DFT results

* amorphous InGaZnO4 with a low mass density of 4.75 g cm⁻³, O atom (bonded to 1 In, 1 Ga and 1 Zn; 2.91 Å from the defect) at interstitial H (charge -1; as H on metal; nearest metals Ga at 1.5 Å, Ga at 3.2 Å and In at 4.0 Å): r2SCAN meta-GGA (remark: such values missed their lab check; a learned potential made the glass; usually not the lowest form at this charge) C_Q(¹⁷O) 4.77 MHz, EFG asymmetry parameter η 0.41